Computed values

| Formula | System | Method | Remark | Average length of the bonds undergoing the stretching vibration [angstrom] |
|---|---|---|---|---|
| α-cristobalite SiO2(101) surface with 4.9 single silanol groups per nm² | band of the symmetric Si-O stretch of O bonded to C and Si (mixed with the skeletal bend at Si bonded to C and three O; one mode per cell) at the reacting site after the step O-H* + SiPh(OMe)3 → O-SiPh(OMe)2* + MeOH, 1.6 nm² cell | rev-vdW-DF2 | the product may have lower forms | 1.654 |